First-principles data

Calculations on an isolated In adatom on Ir(111) with transition-state theory on r2SCAN+rVV10 (remark: this method missed its lab check on barriers; only a scale, as the barrier is under 3 kT) yield a rate per path of hopping in the easiest direction (25 °C) of 9.4e+10 s⁻¹, a rate per path of hopping in the easiest direction (100 °C) of 1.6e+11 s⁻¹, a rate per path of hopping in the easiest direction (250 °C) of 2.7e+11 s⁻¹ and a rate per path of hopping in the easiest direction (400 °C) of 3.8e+11 s⁻¹.
Calculations on the etch step (*Ge)2(*GeH)Ge(SH) + H2O(g) → (*Ge)2(*GeH)Ge(OH) + H2S(g) (H2O replacing SH) on Ge(100) 2×1 with each dimer SH-capped on one atom and H-capped on the other, the SH-capped atoms all on the same side of the row (at a site where one Ge atom starts bonded to S at 2.26, Ge at 2.45, Ge at 2.46, Ge at 2.50 Å, 1.28 nm² cell) with ωB97M-V//r2SCAN+rVV10 with a CCSD(T) cluster correction (remark: r2SCAN+rVV10 missed its lab check on barriers) yield an activation barrier (from the adsorbed state) of 1.40 eV, a transition-state energy (relative to the separated reactants) of 1.01 eV and a reverse barrier (from the adsorbed products) of 0.76 eV.
With PBEsol ΔSCF on r2SCAN geometries, we obtain for a Si atom (bonded to 2 O at 1.66 to 1.75 Å, 1 N at 1.90 Å and 1 Ti at 2.57 Å; 3.4 Å from the defect's centre; 2.0 Å into the amorphous SiO2 from the electrode's outer plane) at F on O's site (2.0 Å into the amorphous SiO2 from the electrode's outer plane) in a stack of amorphous SiO2 between TiN(001) electrodes with 1.7 more O per nm² (remark: atoms' shifts narrowly missed their lab check; one small model of the interface; the frozen core made Si's shifts 12% too large in test molecules) a core-level Si 2p binding-energy shift (relative to the same atom without the defect) of -1.48 eV, an initial-state part of the Si 2p shift (relative to the same atom without the defect) of -0.80 eV and a final-state (screening) part of the Si 2p shift (relative to the same atom without the defect) of -0.68 eV.
With r2SCAN on HSE06 geometries, we obtain for Si on N's site next to Ti on Si's site in beta-Si3N4 (space group P63/m) (charge 0, spin 1/2, on the N site with 3 Si at a mean 1.73 Å, about Cs symmetry) a net spin on all the N atoms of 0.09 electrons, a net spin on all the Si atoms of 0.07 electrons and a net spin on all the Ti atoms of 0.85 electrons.
With HISS, we obtain for O interstitial near the amorphous HfO₂/amorphous InGa₃Zn₂O₈ interface (3.1 Å into the amorphous HfO2 from interface 1, bonded to 1 Hf + 2 O at charge +2, bonded to 4 Hf at charge -2, Fermi level at the VBM of amorphous InGa3Zn2O8, against O2 molecules) (remark: one site in one model; the defect moves or rebonds away from this site; not checked against measurements) a formation energy (charge +1) of -1.57 eV and a formation energy (charge 0) of 0.73 eV.
With PBEsol ΔSCF on r2SCAN+rVV10 geometries, we obtain for a Si atom (in a molecule with no bond to the surface; bonded to O and 3 C) of intact adsorbed SiMe3(OEt) on Ru(0001), with a quarter layer of O in hcp hollows (2×2) (coverage 0.99 per nm²) (remark: its lab check passed, but had no case like this; the hole is probably overscreened in this small cell) a core-level Si 2p3/2 binding energy (from the Fermi level, calibrated to one measured line) of 100.80 eV.
With DFT (r2SCAN), we obtain for the V_Si–Br complex in cobalt monosilicide (space group No. 198) (Br next to 7 Co and 6 Si, including the vacancy's formation, Br taken from Br2 gas, removed Si referred to the pure element) (remark: not checked against measurements) a solution energy (without zero-point energy) of 5.65 eV and a solution energy (with zero-point energy) of 5.67 eV.
With DFT (r2SCAN), we obtain for interstitial hydrogen near the GeO₂/Ge(111) heterointerface (5.8 Å into the amorphous GeO2 from interface 1, bonded to 1 O at charge +1, bonded to 1 O at charge -1) (remark: one site in one model; a metastable level in HSE06; includes a wider rearrangement of the stack; the H stays a proton, with its electrons on the stack's own atoms; the same calculation in HSE06 missed its lab check) a transition level above valence band of Ge (0/-1) of 0.11 eV.
Calculations on a surface O atom (bonded to Zr, and to Ta of the adsorbate; 0.3 Å above the adsorbate-free surface's top heavy atom) beside the adsorbed product of the step O-H* + TaCl5 → O-TaCl4* + HCl on hydroxylated monoclinic ZrO2(-111), with 4.5 bridging OH per nm² (coverage 0.75 per nm²) with r2SCAN on r2SCAN+rVV10 geometries (remark: the product may have lower forms) yield a Bader charge of O (ground state) of -1.07 e and a Bader charge of O (with the core hole, counting its charge) of -0.68 e.
With binary-encounter-Bethe (BEB) theory on Hartree-Fock orbitals with an ωB97M-V threshold, we obtain for gaseous InMe2(OCH2CF3) (name: dimethyl(2,2,2-trifluoroethoxo)indium) (remark: this method missed its lab check) a peak total electron-impact ionization cross section of 17.2 Å².
With DFT (r2SCAN), we obtain for wurtzite ZnO with Na on 16.7% of the cation sites and In on 16.7% of the cation sites (stress-free, one quasi-random Zn32Na8In8O48 cell) (remark: not checked against measurements; the gap is narrow, which makes responses unsure) a longitudinal sound speed along c at open circuit of 5.36 km/s.
Calculations on a Ga atom (bonded to 4 O; 3.07 Å from the defect) at an O vacancy (charge 0; the missing O was bonded to 3 Ga; nearest metals Ga at 1.7 Å, Ga at 1.7 Å, Ga at 2.1 Å, Ga at 3.1 Å and Ga at 3.2 Å) in amorphous form of Ga₂O₃ with DFT (r2SCAN) (remark: such values missed their lab check; a learned potential made the glass; the sign means little, as η is near 1) yield a quadrupole coupling C_Q of ⁷¹Ga of 20.9 MHz and a field-gradient asymmetry η of 0.96.
Calculations on Si3Ge (P-4m2) with Tl on 12.5% of the Ge sites (1.5×10²¹ cm⁻³) (ordered alloy, periodic array of neutral dopants, at the undoped r2SCAN lattice, no spin-orbit coupling) with LAK on r2SCAN geometries (remark: the same calculation in HSE06 missed its lab check) yield an optical effective mass along c (undoped host with as many holes in rigid bands) of 0.390 m_e and an optical effective mass perpendicular to c (undoped host with as many holes in rigid bands) of 0.388 m_e.
With transition-state theory on HSE06-D3(BJ)//r2SCAN+rVV10, we obtain for the reaction In-O-H* + ZnEt2 → In-O-ZnEt* + C2H6 (next cycle's ligand exchange; following O-H* + InMe3 → O-InMe2* + CH4 and then O-InMe2* + H2O → O-InMe(OH)* + CH4 and then O-InMe(OH)* + H2O → O-In(OH)2* + CH4; the grafted In is bonded to one O and one OH of the surface) on α-cristobalite SiO₂(101) at a hydroxyl coverage of 4.9 nm⁻² (one OH per silanol Si) (1.63 nm² cell) (remark: r2SCAN+rVV10 missed its lab check on barriers; the starting surface has a lower form) a log10 of the rate of crossing the barrier in s⁻¹ (from the gas at 1 Torr, per free site, 100 °C) of -0.1, a log10 of the rate of crossing the barrier in s⁻¹ (from the gas at 1 Torr, per free site, 200 °C) of -0.1, a log10 of the rate of crossing the barrier in s⁻¹ (from the gas at 1 Torr, per free site, 300 °C) of -0.1, a log10 of the rate of crossing the barrier in s⁻¹ (from the gas at 1 Torr, per free site, 400 °C) of -0.1, a log10 of the rate constant of crossing the barrier in s⁻¹ (from the adsorbed state, 100 °C) of 2.5 and a log10 of the rate constant of crossing the barrier in s⁻¹ (from the adsorbed state, 200 °C) of 4.5.
With DFT (r2SCAN), we obtain for an O atom (bonded to 1 In and 2 Ga; 2.44 Å from the defect) at interstitial H (charge +1; as a hydroxyl; nearest metals Ga at 2.4 Å, In at 2.6 Å, Ga at 3.1 Å, Ga at 3.2 Å and In at 3.2 Å) in amorphous InGaO_x (In/Ga = 1/2) (remark: such values missed their lab check; a learned potential made the glass; includes a lasting rearrangement of the glass) a quadrupole coupling C_Q of ¹⁷O of 4.92 MHz and a field-gradient asymmetry η of 0.37.
Calculations on SiH₂I₂ adsorbed on the Si-terminated (10-12) face of TaSi₂ after preadsorption of 7.9 CH₃O species per nm² (1.53 nm² cell) with rev-vdW-DF2 (remark: the surface itself rearranges; the layer rearranges into a lower form than its reference; an adsorbed state may be short-lived; it may split as it lands; the layer has a lower arrangement that the search missed; the search may have missed a lower arrangement of the layer; may include a further rebuilding of the surface) yield a longest I-Si bond length within the adsorbate of 2.46 Å and a Si-H bond length within the adsorbate of 1.49 Å.
Calculations on the Sc_Hf defect in hafnium zirconate (space group No. 7) (polar orthorhombic phase, Hf and Zr in alternate (001) planes, charge +1, spin 1, about C1 symmetry, nucleus: O with 2 Zr at 2.03 to 2.26 Å and 1 Hf at 2.12 Å, 2.57 Å from the atom with the most spin) with hybrid DFT (HSE06) (remark: a lower, rearranged state exists) yield an isotropic ¹⁷O hyperfine coupling a of -7.17 MHz, an axial ¹⁷O hyperfine coupling b (A∥ = a + 2b) of -8.02 MHz, a quadrupole coupling eQVzz/h of ¹⁷O of 2.08 MHz, a field-gradient asymmetry η of 0.80, a net spin on the atom (in its Voronoi cell) of 0.092 electrons and a net s spin on the atom (in its PAW sphere) of 0.002 electrons.
Calculations on the Ni_Si defect in zincblende SiGe (an ordered alloy, charge -2, spin 1, about C3v symmetry) with r2SCAN on HSE06 geometries yield a net spin on all the Ge atoms of 0.55 electrons, a net spin on all the Ni atoms of 1.05 electrons and a net spin on all the Si atoms of 0.39 electrons.
Calculations on the Tc_Ge defect in rutile germanium oxide (space group No. 136) (charge -1, spin 1, about D2h symmetry, nucleus: O with 3 Ge at 1.85 to 1.93 Å, 3.47 Å from the atom with the most spin, mean of 4 alike) with DD-PBE0 on HSE06 geometries yield an isotropic ¹⁷O hyperfine coupling a of -0.72 MHz, an axial ¹⁷O hyperfine coupling b (A∥ = a + 2b) of -0.27 MHz, a quadrupole coupling eQVzz/h of ¹⁷O of 7.95 MHz and a net spin on the atom (in its Voronoi cell) of 0.000 electrons.
With CCSD(T)//ωB97X-D3(BJ), we obtain for the gas-phase protolysis Ta(CH3)2(NH2)Cl2 + NH3 → Ta(CH3)(NH2)2Cl2 + CH4 (remark: the same calculation in ωB97M-V missed its lab check on transition metals' reaction enthalpies) a reaction enthalpy at 298 K of -109.5 kJ/mol.
Calculations on Ti₄₅B₃₀N₂₅ with an amorphous structure (melt-quenched) with DFT-PBEsol (remark: some light atoms bonded to each other; a learned potential made the glass) yield a typical distance from N to the nearest N of 2.67 Å, a typical distance from N to the nearest B of 2.82 Å, a typical distance from N to the nearest Ti of 1.98 Å, a typical distance from B to the nearest B of 1.71 Å, a typical distance from B to the nearest Ti of 2.24 Å and a typical distance from Ti to the nearest Ti of 2.75 Å.
Calculations on Zr–O bond cleavage in Zr(OH)₃-OZr(OH)₃ (a cluster model of ZrO₂) by H₂SO₄ in aqueous solution (3 further explicit waters, etchant at 1 mol/L, its parts already together, a path on which the metal first binds the new group) with r2SCAN-D4/SMD//B3LYP-D4 (remark: this method missed its lab check; includes the metal's uptake of water; the metal may hold too few waters; forms with a further bridge, which can be much lower, were left out) yield a Gibbs energy of the first transition state relative to the separated reactants (Zr-O forms, 25 °C) of -98.8 kJ/mol, a Gibbs energy of the second intermediate relative to the separated reactants (with the bond whole and a new group other than water on the metal, 25 °C) of -143.9 kJ/mol and a Gibbs energy of the third intermediate relative to the separated reactants (with the bond whole and a new group other than water on the metal, 25 °C) of -116.6 kJ/mol.
With PBEsol ΔSCF on HSE06 geometries, we obtain for a Si atom (bonded to 1 H at 1.64 Å, 3 Si at 2.33 to 2.34 Å and 1 Ge at 2.56 Å; bonded to the added H; 0.4 Å into the Si0.5Ge0.5 from the interface) at interstitial H (charge -1; 0.5 Å into the Si from the interface) in a stack of pseudomorphic Si₀.₅Ge₀.₅/Si(001) (remark: atoms' shifts narrowly missed their lab check; one small model of the interface; the frozen core made Si's shifts 12% too large in test molecules) a core-level Si 2p binding-energy shift (relative to the same atom without the defect) of -0.40 eV, an initial-state part of the Si 2p shift (relative to the same atom without the defect) of -0.44 eV and a final-state (screening) part of the Si 2p shift (relative to the same atom without the defect) of 0.04 eV.
Calculations on interstitial O near the a-SiO₂/a-InGaZnO₄ interface (model 2) (4.0 Å into the amorphous InGaZnO4 from interface 2, bonded to 2 In + 1 Zn at charge +2, bonded to 2 In + 1 Zn at charge -2) with hybrid DFT (HSE06) (remark: one site in one model; the defect moves or rebonds away from this site) yield a net spin moment (charge state +2) of 2 μB, a length of the O atom's shortest bond, to Zn (charge state +2) of 2.128 Å, an intrinsic atomic orbital (IAO) charge of the O atom (charge state +2) of -0.59 e and a largest Hirshfeld spin of one atom, on O (charge state +2) of 0.77 μB.
With PBEsol on r2SCAN geometries, we obtain for substitutional Re on the W site in amorphous W₂C (mean over sites) (remark: not checked against measurements; a learned potential made the glass) a substitution energy (against bulk Re and bulk W) of 0.29 eV.
With DD-PBE0, we obtain for interstitial H in amorphous In-Mg-Zn-O with an In:Mg:Zn atomic ratio of 3:1:2 (mean over sites) (remark: a learned potential made the glass; not checked against measurements; in r2SCAN it would probably ionise first at some sites) a lowest single-hop barrier (charge -1, H moves among the metals) of 0.74 eV.
Calculations on cubic zinc-blende Al₀.₆₇Sc₀.₃₃N with 4.17% of the cations substituted by Mg and 4.17% by Si (stress-free, one quasi-random Al28Sc16Si2Mg2N48 cell) with DFT (LDA) (remark: the same calculation in HSE06 missed its lab check) yield a theoretical band gap (counting any defect levels) of 2.5 eV.
With DFT-PBEsol, we obtain for zinc blende Al0.67Sc0.33N with Ca on 4.17% of the cation sites and Hf on 4.17% of the cation sites (stress-free, one quasi-random Al28Sc16Hf2Ca2N48 cell) (remark: not checked against measurements) a lattice constant a of 4.588 Å.
Calculations on Ba:Hf₀.₅Zr₀.₅O₂ in the antipolar Pbca phase, 6.25 cation% Ba, with compensating V_O on 3.12% of O sites (clamped to the polar phase's (111) plane at -2% biaxial strain, in its own lowest orientation, one quasi-random Hf15Zr15Ba2O62 cell) with r2SCAN+rVV10 yield an effective coordination number of O of 3.2 and a mean bond length of O of 2.122 Å.
With LAK on r2SCAN geometries, we obtain for an O atom (bonded to 1 In, 1 Ga and 2 Zn; to 2 Ga and 1 Zn without the defect; 3.62 Å from the defect) at interstitial H (charge -1; as a hydroxyl; nearest metals Ga at 2.3 Å, In at 2.5 Å, Ga at 2.5 Å, In at 2.6 Å and In at 2.9 Å) in amorphous In-Ga-Zn oxide (In:Ga:Zn = 3:2:1) (remark: such values missed their lab check; a learned potential made the glass; metals trap two of the electrons, and in HSE06 such forms are almost never as stable as charge +1; includes a lasting rearrangement of the glass) a quadrupole coupling C_Q of ¹⁷O of 3.04 MHz.
Calculations on a C atom (in C2H3O2; bonded to 3 H and C) of reacted acetic acid (split into C2H3O2 (on C) and H (on C)) on (2×1)-reconstructed bare diamond(100) surface with unbuckled dimers (coverage 0.99 per nm²) with PBEsol ΔSCF on r2SCAN+rVV10 geometries (remark: not checked against measurements; other products may be lower) yield a core-level C 1s binding-energy shift (relative to C bonded to 3 H and C in gaseous AcOH) of -1.23 eV.
Calculations on the Br_S defect in zincblende zinc(II) sulfide with DD-RSH-CAM + a hydrogenic model with r2SCAN's band mass (remark: this method missed its lab check) yield a transition level above valence band (+1/0) of 4.06 eV and a transition level below conduction band (+1/0) of 0.04 eV.